First-principles data

Task: estimate the EAM (force field) result for Pt5Cu3 [P4/mmm].
Answer: Voigt–Reuss–Hill shear modulus 62.08 GPa, Young's modulus (Voigt–Reuss–Hill average) 169.9 GPa, elastic constant C11 324.1 GPa, elastic constant C12 159.5 GPa, elastic constant C13 190.9 GPa and elastic constant C33 228.4 GPa

Q: What does GGA-PBEsol give for Al6Pb5 [No. 167]?
A: The Voigt–Reuss–Hill shear modulus is 17.75 GPa, the Young's modulus (Voigt–Reuss–Hill average) is 46.87 GPa, the elastic constant C11 is 63.90 GPa, the elastic constant C12 is 28.78 GPa, the elastic constant C13 is 30.63 GPa and the elastic constant C33 is 87.76 GPa.

Q: What does MACE-MPA-0 (machine-learned potential) give for TiNbInC [No. 164]?
A: The Voigt–Reuss–Hill shear modulus is 75.95 GPa, the Young's modulus (Voigt–Reuss–Hill average) is 194.3 GPa, the elastic constant C11 is 256.4 GPa, the elastic constant C12 is 99.38 GPa, the elastic constant C13 is 88.57 GPa and the elastic constant C33 is 255.9 GPa.

Q: What does MACE-MPA-0+D3(BJ) (machine-learned potential) give for Li2MgCdP2 [No. 115]?
A: The Voigt–Reuss–Hill shear modulus is 37.70 GPa, the Young's modulus (Voigt–Reuss–Hill average) is 95.02 GPa, the elastic constant C11 is 118.4 GPa, the elastic constant C12 is 36.93 GPa, the elastic constant C13 is 42.78 GPa and the elastic constant C33 is 112.4 GPa.

Task: estimate the r2SCAN meta-GGA result for Pt7Ni5 [No. 25] (remark: doubtful).
Answer: Voigt–Reuss–Hill shear modulus 93.05 GPa, Young's modulus (Voigt–Reuss–Hill average) 245.4 GPa, Poisson's ratio from the Hill-averaged bulk and shear moduli 0.319, isotropic aggregate VP 4.564 km/s, isotropic aggregate VS 2.355 km/s and Debye temperature ΘD from the average sound velocity 328.2 K

Task: estimate the PET-OMat-S (machine-learned potential) result for TiTa2Ge6 [No. 21].
Answer: Voigt–Reuss–Hill shear modulus 88.73 GPa, Young's modulus (Voigt–Reuss–Hill average) 219.6 GPa, Poisson's ratio from the Hill-averaged bulk and shear moduli 0.237, isotropic aggregate VP 5.194 km/s, isotropic aggregate VS 3.049 km/s and Debye temperature ΘD from the average sound velocity 396.5 K

Task: estimate the r2SCAN meta-GGA result for CsHg2GaTe4 [No. 23].
Answer: Voigt–Reuss–Hill shear modulus 7.17 GPa, Young's modulus (Voigt–Reuss–Hill average) 18.09 GPa, Poisson's ratio from the Hill-averaged bulk and shear moduli 0.262, isotropic aggregate VP 1.962 km/s and isotropic aggregate VS 1.114 km/s

Task: estimate the GGA-PBEsol result for ordered SnS0.6Se0.4 [No. 71].
Answer: Voigt–Reuss–Hill shear modulus 30.37 GPa, Young's modulus (Voigt–Reuss–Hill average) 77.74 GPa, Poisson's ratio from the Hill-averaged bulk and shear moduli 0.280, isotropic aggregate VP 4.175 km/s, isotropic aggregate VS 2.308 km/s and Debye temperature ΘD from the average sound velocity 262.9 K

Q: What does PET-MAD-S 1.6 (machine-learned potential) give for HfIr6Sn [No. 38]?
A: The Voigt–Reuss–Hill shear modulus is 145.0 GPa, the Young's modulus (Voigt–Reuss–Hill average) is 365.7 GPa, the maximum zone-centre phonon frequency ω_max of the modelled cell is 201.1 cm⁻¹, the relative energy vs. P4/mmm ordering is 2.022 meV per atom, the Poisson's ratio from the Hill-averaged bulk and shear moduli is 0.261 and the isotropic aggregate VP is 4.784 km/s.

Q: What does MACE-MPA-0 (machine-learned potential) give for Mg3La4Sn [No. 166]?
A: The Voigt–Reuss–Hill shear modulus is 17.82 GPa, the Young's modulus (Voigt–Reuss–Hill average) is 46.50 GPa, the elastic constant C11 is 74.85 GPa, the elastic constant C12 is 27.60 GPa, the elastic constant C13 is 18.09 GPa and the elastic constant C33 is 79.88 GPa.

Q: What does MACE-MPA-0 (machine-learned potential) give for MoNi9As2 [No. 123]?
A: The Voigt–Reuss–Hill shear modulus is 59.18 GPa, the Young's modulus (Voigt–Reuss–Hill average) is 159.8 GPa, the elastic constant C11 is 245.3 GPa, the elastic constant C12 is 149.0 GPa, the elastic constant C13 is 142.4 GPa and the elastic constant C33 is 245.9 GPa.

Task: estimate the rVV10 result for C5H2BrI2N [No. 14].
Answer: Voigt–Reuss–Hill shear modulus 6.65 GPa, Young's modulus (Voigt–Reuss–Hill average) 17.45 GPa and Poisson's ratio from the Hill-averaged bulk and shear moduli 0.312